According to DFT (r2SCAN), Au4BaSr2 (I-42d) has a resistivity times mean free path along worst axis of 39.1 ×10⁻¹⁶ Ω m².